Calculated properties

Calculations on BiSc6Se5 (space group C2/m) with phonons alone in r2SCAN, at 300 K yield a mean free path of electrons at 300 K in r2SCAN of 2.5 nm.